Compound	Space group	System	Functional	Remark	ΔE relative to I-42d [meV per atom]
rhombohedral copper indium sulfide CuInS$_2$	R3m, rhombohedral	-	PBE+D3	-	85.54
chalcopyrite CuGaS$_2$	I-42d, tetragonal	Cc input geometry	PW91	-	0.000
AgGaS2	R3m	-	DFT (PBE)	-	177.1
GeS2	P63/mmc	-	r2SCAN meta-GGA	doubtful: it includes the strain energy of another functional's geometry	551.6
alpha-quartz SiO$_2$	-	-	BKS (force field)	doubtful	-84.00
NaS2	P63/mmc	-	r2SCAN+rVV10	doubtful: it includes the strain energy of another functional's geometry	946.4
CdSnAs2	P-4m2	-	DFT (PBE)	-	23.30
rhombohedral silver indium sulfide AgInS$_2$	R3m, rhombohedral	-	PET-OMat-S (machine-learned potential)	-	80.84
trigonal Ge1 Se2	P-3m1, trigonal	-	DFT (PBEsol)	doubtful: it includes the strain energy of another functional's geometry	30.11
tetragonal As2 Ge1 Zn1	P-4m2, tetragonal	-	DFT (PBE)	-	24.52
rhombohedral silver aluminum sulfide AgAlS$_2$	R3m, rhombohedral	-	PET-MAD-S 1.6 (machine-learned potential)	-	81.50
InAlN2	P3m1	-	PET-OMAD-S (machine-learned potential)	-	86.05
tetragonal copper gallium selenide CuGaSe$_2$	I4$_1$/amd, tetragonal	-	MACE-MPA-0 (machine-learned potential)	-	239.3
tetragonal copper indium selenide CuInSe$_2$	I4$_1$/amd, tetragonal	-	DFT-LDA	doubtful: it includes the strain energy of another functional's geometry	167.1
SiS2	Pa-3	-	PET-MAD-S 1.6 (machine-learned potential)	doubtful: it includes the strain energy of another functional's geometry	538.2
4H-SnS2	P63mc	-	DFT (PBE)	doubtful: it includes the strain energy of another functional's geometry	-63.08